Computed values

With HSE06 hybrid DFT, we obtain for AuGeSb in F-43m (+3% uniaxial strain along [110], other dimensions held) a density of states within about 0.2 eV of the Fermi energy of 0.202 states/eV per atom and an average Fermi velocity of 8.932 10⁵ m/s.
Calculations on Cs₂SrSnGeSe₄ in Cm, monoclinic with AM05 (remark: doubtful) yield a harmonic average of the effective mass of holes over crystal directions of 0.542 m_0.
Calculations on SrAlGeH in P3m1, trigonal (biaxially strained by +2% in the (10-10) plane, cell otherwise fixed) with DFT (PBEsol) yield a conduction-band effective mass of 0.22 m_0.
With DFT-LDA, we obtain for hexagonal WO3 in P6/mmm (+1% biaxial strain in the (11-20) plane) a conduction-band effective mass of 0.22 m_0. Experimentally, unstrained WO3 (P21/c) has an electron mass of 0.9 m_e (298 K, approximate value).
With PBEsol+D3(BJ), we obtain for NaAg₂AlF₆ (sodium silver aluminum fluoride) in Fm-3m, cubic (external pressure of 6 GPa) a conduction-band effective mass of 0.45 m_0.
With DD-r2SCANH, we obtain for LaYGeN₂O₂ in P3m1, trigonal a computed lowest direct bandgap of 3.343 eV.
Calculations on ZrPt₄S₇Se₃ in P3m1, trigonal (-0.8% (0001) biaxial strain) with HSE06 hybrid DFT yield a computed band-gap energy of 0.24 eV.
Calculations on cubic perovskite lithium metatantalate with HSE06 hybrid DFT yield a computed lowest direct bandgap of 4.659 eV, an arithmetic mean of the Voigt and Reuss shear moduli of 115.6 GPa, an E_VRH of 294.9 GPa, a c11 of 496.4 GPa, a c12 of 80.59 GPa and a c44 of 76.30 GPa. In the lab, LiTaO3 (R3c) shows a smallest direct gap of 4.9 eV (298 K) and a Young's modulus of 200 GPa (approximate value). In the lab, LiTaO3 (trigonal, R3c) shows a shear modulus of 92.02 GPa (298 K, Hill average of single-crystal elastic constants).
Calculations on LaCrRh₆ intermetallic in P4/mmm, tetragonal with HSE06 hybrid DFT yield a c33 of 260.5 GPa, a c44 of 86.38 GPa, a polycrystalline Poisson's ratio ν (Hill average) of 0.302, a longitudinal sound velocity vl (polycrystalline) of 5.276 km/s, a speed of sound (shear waves, polycrystal) of 2.812 km/s and an elastic Debye temperature θD of 378.8 K.
With DFT (PBEsol), we obtain for Ba3N in Cmme an average volume per atom of 39.5 Å^3/atom.
Calculations on CsMnVCl₆ (cesium manganese vanadium chloride) in P312, trigonal with MACE-MPA-0 (machine-learned potential) yield a c44 of 4.01 GPa, a polycrystalline Poisson's ratio ν (Hill average) of 0.317, a longitudinal sound velocity vl (polycrystalline) of 3.167 km/s, a speed of sound (shear waves, polycrystal) of 1.638 km/s and an elastic Debye temperature θD of 171.1 K.
With DFT (PBEsol), we obtain for BaMnOsO6 in P312 (spins up-up-down) a mean NN distance of 1.973 Å.
With PBEsol+DMFT, we obtain for W₂Mo₂SeTe₇ in Cm, monoclinic (+2% (100) biaxial strain) a computed band-gap energy of 0.50 eV.
With mBJ, we obtain for calcium metastannate in P4/mbm, tetragonal an E_onset (α = 10 μm⁻¹) of 5.465 eV, a reflectance R at λ = 589 nm of 8.373 %, a real refractive index (589 nm) of 1.814, a k (589 nm) of 0.000, a real refractive index (193 nm) of 2.159 and a k (193 nm) of 0.259.
With vdW-DF-cx, we obtain for Pb₄Cd₂Te₅Se in C2/m, monoclinic a computed band-gap energy of 0.00 eV.
With PET-OMat-S (machine-learned potential), we obtain for In₂VF₆ (indium vanadium fluoride) in C2/m, monoclinic a lowest zone-center optical phonon frequency (negative if imaginary) of -101.8 1/cm.
Calculations on Sr₂W₃O₈ (strontium tungsten oxide) in C2/m, monoclinic (-1.2% (010) biaxial strain) with r2SCAN meta-GGA yield a maximum distance from W to its first-shell neighbors of 2.132 Å and a strain perpendicular to the (010) plane of 0.874 %.
With r2SCAN meta-GGA, we obtain for Y2ScInN in P4/mmm a c33 of 183.9 GPa, a c44 of 80.24 GPa, a polycrystalline Poisson's ratio ν (Hill average) of 0.201, a longitudinal sound velocity vl (polycrystalline) of 5.887 km/s, a speed of sound (shear waves, polycrystal) of 3.601 km/s and an elastic Debye temperature θD of 430.4 K.
With OFR2, we obtain for SrCu₂O₃ (strontium copper oxide) in Pmmn, orthorhombic a density of states within about 0.4 eV of the Fermi energy of 0.299 states/eV per atom.
With DFT (PBEsol), we obtain for ZnIn₃AsTe₄ in P1, triclinic (P1 atomic arrangement with 44% mixed pairs) a conduction-band effective mass of 0.06 m_0.
Calculations on Cu₄SnSb (copper tin antimonide) in P4mm, tetragonal with SevenNet-l3i5 (machine-learned potential) yield a c44 of 14.53 GPa, a polycrystalline Poisson's ratio ν (Hill average) of 0.415, a longitudinal sound velocity vl (polycrystalline) of 3.785 km/s, a speed of sound (shear waves, polycrystal) of 1.445 km/s and an elastic Debye temperature θD of 192.1 K.
Calculations on AgCu₂GaS₄ (silver copper gallium sulfide) in Pmn2₁, orthorhombic with PET-MAD-S 1.6 (machine-learned potential) yield an arithmetic mean of the Voigt and Reuss shear moduli of 17.42 GPa, an E_VRH of 48.43 GPa, a polycrystalline Poisson's ratio ν (Hill average) of 0.390, a longitudinal sound velocity vl (polycrystalline) of 4.553 km/s, a speed of sound (shear waves, polycrystal) of 1.936 km/s and an elastic Debye temperature θD of 242.8 K.
With DFT-LDA, we obtain for Zr₆CuP₂ (zirconium copper phosphide) in P-62m, hexagonal a formation energy of -0.82 eV atom⁻¹.
Calculations on CdHg₃Zn₄Se₈ (cadmium mercury zinc selenide) in P3m1, trigonal (-1.6% (10-10) biaxial strain) with Stillinger-Weber (force field) yield a strain energy Es of 4.113 meV atom⁻¹ and an average in-plane stress (tensile positive) of -1.651 GPa.